First-principles data

DFT-r2SCAN predicts that the (0001) surface of Ca4V2O9 (P-3c1) (ending in Ca over 3 O, from the bulk band edges) has an ionization potential of 3.73 eV. DFT-HSE06 gives the (001) surface of LiSrP3O9 (P-1) (ending in O over P, O, O and 2 O, from the bulk band edges) an ionization potential of 10.89 eV. DFT-r2SCAN predicts that the (110) surface of Ba2ZnGe2O7 (P-421m) (ending in Ba over 2 O, from the bulk band edges) has an ionization potential of 4.95 eV. DFT-r2SCAN gives the (121) facet of orthorhombic perovskite yttrium indium oxide (outermost layer O, subsurface 2 O, from the bulk band edges) an ionization potential of 6.77 eV. DFT-HSE06 predicts that the (001) surface of AgSiTeO6 (C2/c) (ending in half a plane of Ag over 3 O, from the bulk band edges) has an ionization potential of 8.14 eV. DFT-HSE06 gives the (0001) facet of rhombohedral CaMn(CO3)2 (#148) (outermost layer half a plane of Mn, subsurface CO3, from the bulk band edges) an ionization potential of 5.99 eV. DFT-HSE06 gives the (001) surface of Ca2NiWO6 (P21/c) (ending in Ca2O2 over 2 O, from the bulk band edges) an ionization potential of 5.42 eV. DFT-r2SCAN gives the (10-10) facet of hexagonal Cs3B6H12Se4Br (#186) (outermost layer half a plane of H2Br2, subsurface 2 H, from the bulk band edges) an ionization potential of 6.36 eV.